Simulation summary

crystal & method & remark & computed forbidden gap width of the dielectric [eV] \\
\hline
amorphous La0.6Ga0.4O1.5 on 4H-SiC & dielectric-dependent PBE0 & a learned potential made the glass & 5.360 \\
4H-SiC/amorphous Zn$_{0.7}$Sc$_{0.3}$O$_{0.7}$N$_{0.3}$ interface & dielectric-dependent PBE0 & a learned potential made the glass & 2.848 \\
GaN/amorphous Nb$_{0.8}$La$_{0.2}$O$_{2.3}$ interface & dielectric-dependent PBE0 & a learned potential made the glass & 5.261 \\
4H-SiC/amorphous Y$_{0.7}$Sr$_{0.3}$O$_{1.35}$ interface & dielectric-dependent PBE0 & a learned potential made the glass & 5.364 \\